DFT results

[r²SCAN] LaMoN3 (space group Ama2), on the lattice of YMoN3: lowest optical phonon at the zone centre (negative if imaginary) = 36.35 cm⁻¹
[rev-vdW-DF2] MgBi2O6 (space group P-31m): shear modulus (Hill average) = 47.50 GPa, Young's modulus (Hill average) = 123.5 GPa, elastic constant C11 = 209.0 GPa, elastic constant C12 = 108.8 GPa, elastic constant C13 = 63.42 GPa, elastic constant C33 = 110.3 GPa
[LDA] cubic perovskite YAlO3 (space group Pm-3m): calculated smallest direct gap = 3.414 eV
[r²SCAN] KSbF₆ (space group R-3, rhombohedral): formation energy = -2.78 eV per atom